First-principles data

Al2O6SnSr (R32, No. 155) by DFT-LDA → calculated smallest direct gap 0.741 eV
CoMnNi6 (C2/m, No. 12) by DFT-LDA → net moment 1.02 μB/atom
K2Sn2CS (P3m1) by PET-MAD-S 1.6 (machine-learned potential) → bulk modulus 33 GPa
AuCoCu2Sn4 (P2/m, No. 10) by SCAN → density of states within about 0.2 eV of the Fermi level 0.443 states/eV per atom
GeNi2Pd2Si3 (Pm, No. 6) by MACE-MPA-0 (machine-learned potential) → volume 13.8 Å³/atom
NiO3Sn (R-3, No. 148) by TASK → largest spin moment on one atom 1.738 μB
24R-CSi by DFT-LDA → calculated band gap 1.69 eV; vs measured: band gap = 2.73 eV (24R)
O2Si (Fd-3m, No. 227), -1.2% uniaxial strain along [111] by DFT-LDA → energy relative to the unstrained cell 1.575 meV/atom, uniaxial stress, positive in tension -2.434 GPa